Calculated properties

formula; case; functional; remark; result
a free-standing (010) film of 6 cation layers cut from monoclinic (P21/c) ZrO2; with 4 H2O taken up on each face per 27 Å² cell; r2SCAN+rVV10; "not checked against measurements; some molecules are loosely bound and turn easily; sensitive to the arrangement of H; the k-mesh can miss a band edge"; mean electron affinity χ of the two faces, referenced to the bulk conduction band minimum 2.72 eV
unsupported 12-cation-layer (011) slab cleaved from ferroelectric o-HfO2 (Pca21); polar axis c, bare; one-shot HSE06 on r2SCAN+rVV10 orbitals and geometries; "not checked against measurements; it may have no barrier to the lower form; only metastable; the k-mesh can miss a band edge"; "bulk-referenced electron affinity (positive polarization face) -0.32 eV; EA (bulk band edge, negative polar face) 2.70 eV"